{"formula": "(OH + H)/Si0.5Ge0.5(100) (Si–OH and Ge–H on each dimer, alternate sides of the row)", "case": "F atom (in F4S, which has no bond to the surface; bonded to S; accepting an H bond from O; one of 2 alike) of reacted SF6 (split into F4S (with no bond to the surface) and 2 × F (on Si)), adsorbate coverage of 0.82 per nm²", "xc": "r²SCAN+rVV10", "remark": "one random arrangement of the alloy; other products may be lower", "F–S bond length [Å]": 1.75, "d(H···A) of the H-bond accepted from O [Å]": 1.82, "z − z(top heavy atom of the adsorbate-free surface) [Å]": 0.3}